formula, space group, system, measured, functional, result
tetragonal Ag2Zn2Ca, "I4/mmm, No. 139", -, -, PBEsol, density of electronic states g(E) within roughly 0.2 eV on either side of the Fermi level 0.442 states/eV per atom; Hill-averaged shear modulus GH 18.65 GPa; Young's modulus E in the Hill approximation 51.24 GPa; elastic tensor component C11 73.74 GPa; elastic tensor component C12 57.08 GPa; elastic tensor component C13 65.74 GPa
CsCl-type RhIn, Pm-3m, -, -, PBEsol, density of electronic states g(E) within roughly 0.2 eV on either side of the Fermi level 0.618 states/eV per atom; mean Fermi velocity ⟨vF⟩ 4.000 10⁵ m/s
tetragonal HfY2C3, "I4/mmm, No. 139", -, -, revTPSS, density of electronic states g(E) within roughly 0.2 eV on either side of the Fermi level 0.617 states/eV per atom
Hf2CuC, P63/mmc, -, -, PBEsol, density of electronic states g(E) within roughly 0.2 eV on either side of the Fermi level 0.692 states/eV per atom; Hill-averaged shear modulus GH 49.60 GPa; Young's modulus E in the Hill approximation 134.3 GPa; elastic tensor component C11 271.7 GPa; elastic tensor component C12 99.80 GPa; elastic tensor component C13 109.9 GPa
tetragonal Pd8Mo, "I4/mmm, No. 139", -, -, PBEsol, density of electronic states g(E) within roughly 0.2 eV on either side of the Fermi level 0.881 states/eV per atom; Hill-averaged shear modulus GH 78.98 GPa; Young's modulus E in the Hill approximation 211.4 GPa; elastic tensor component C11 342.5 GPa; elastic tensor component C12 126.3 GPa; elastic tensor component C13 185.3 GPa
Heusler GaMnCo2, -, -, "ordered moment 3 μB (L21, for Mn)", rMS-RPBEl, density of electronic states g(E) within roughly 0.2 eV on either side of the Fermi level 0.577 states/eV per atom; mean Fermi velocity ⟨vF⟩ 2.265 10⁵ m/s; spin polarization near the Fermi level 59.05 %; highest spin magnetic moment among all atomic sites 2.821 Bohr magnetons
orthorhombic In2RhY, "Cmcm, No. 63", +1.6% (100) biaxial strain, -, v2-sregTM, density of electronic states g(E) within roughly 0.2 eV on either side of the Fermi level 0.594 states/eV per atom
monoclinic Al2AuAg3La2Mg2, "C2, No. 5", -, -, PBEsol, density of electronic states g(E) within roughly 0.2 eV on either side of the Fermi level 0.745 states/eV per atom